{"formula": "Ag-Cu-Pd-Sn compound AgCuPdSn", "sg": "#31", "case": "(100)-oriented surface, 4.5 Å film", "xc": "PBE", "density of states within about 0.2 eV of the Fermi level [states/eV per atom]": 0.549}